Calculated properties

## melt-quenched amorphous InGaZnO4 (quench rate 270 K/ps), O atom (bonded to 2 In, 1 Ga and 1 Zn; 3.50 Å from the defect) at interstitial H (charge -1; as a hydroxyl; nearest metals Zn at 2.2 Å, Zn at 2.3 Å, In at 2.5 Å, In at 2.6 Å and In at 2.7 Å)
HSE06 on r2SCAN geometries results
remark: such values missed their lab check; a learned potential made the glass; metals trap two of the electrons, and in HSE06 such forms are almost never as stable as charge +1; includes a lasting rearrangement of the glass
quadrupole coupling C_Q of ¹⁷O: 3.81 MHz